Computed values

* reaction Ru(dmbd)(CO)3* → Ru(dmbd)(CO)2* + CO* on Ru(0001) precovered with 0.6 dmbd per nm², 1.59 nm² cell, dmbd: 2,3-dimethylbutadiene: RPBE//rev-vdW-DF2 (remark: a ligand is bound by another atom than usual) activation barrier from the adsorbed reactant 0.01 eV